formula	space group	method	electron-phonon coupling λ
Nb4ZnSi	P4/mcc	linear response in PBEsol	0.57
BaCd4Ge2	Cmmm	linear response in PBEsol	0.40
CaRhAs2	Pnma	linear response in r2SCAN	0.43
Li5Ca3Zn2	P4/mbm	linear response in r2SCAN	0.40
Sc2SeS	R-3m	linear response in r2SCAN	0.49
Hf3InC2 MAX phase	-	linear response in r2SCAN	0.22
Ti2C	Fd-3m	linear response in r2SCAN	0.18
Ho2ZnSb4	P-4m2	linear response in r2SCAN	0.42
V5Al2C3	R-3m	linear response in r2SCAN	0.29
Nb4N5	I4/m	linear response in PBEsol	0.76
krutaite (CuSe2)	-	linear response in PBEsol	0.66
Sc2Hf3N4	P-3m1	linear response in r2SCAN	0.47